{"formula": "Cr2OSBr2", "sg": "Pmmn", "case": "pressure: 1.5 GPa", "xc": "r²SCAN+rVV10", "a-axis length [Å]": 3.363, "lattice constant b [Å]": 4.430, "lattice constant c [Å]": 15.53, "ρ [g/cc]": 4.475, "mean nearest-neighbour distance [Å]": 2.272, "shortest Cr nearest-neighbour distance [Å]": 2.090}